DFT results

Task: estimate the HSE06 hybrid DFT result for ordered Na0.5Li0.5BaBS3 in P21/c.
Answer: computed band gap 3.88 eV

Q: What does r2SCAN+rVV10 give for the (201) surface of BPH4 in Pmma?
A: The surface formation energy is 0.14 J/m².

Q: What does HSE06 with independent particles give for BeSiTe4Zn in I-4 (wavelength: 193)?
A: The absorption coefficient α at λ = 193 nm from the HSE06 band structure is 149.85 per μm and the ε_∞ (HSE06-IPA) is 7.63.

Q: What does r2SCAN meta-GGA give for alpha-NaO3V?
A: The G is 21 GPa and the E is 52 GPa.

Q: What does r2SCANh give for MnO12V5 in C2?
A: The maximum magnetic moment on an individual atom is 2.67 Bohr magnetons, the saturation magnetization is 0.54 T and the energy change from FM to the most stable non-FM ordering is 7 meV per magnetic atom.

Q: What does r2SCAN+rVV10 give for Ge2N10Sc2Ti5(0001) in P-3m1?
A: The electron work function is 5.24 eV.

Q: What does BSE on r2SCAN give for (NO)(BF4) in Pnma?
A: The O K-edge linear dichroism is 14.40 Mb and the energy of the first O K-edge peak below the conduction band minimum (BSE) is 7.7 eV.

Q: What does TASK give for Ca2ZrSnN4 in R-3m?
A: The computed offset of the lowest direct gap above the band gap from the TASK meta-GGA is 0.59 eV.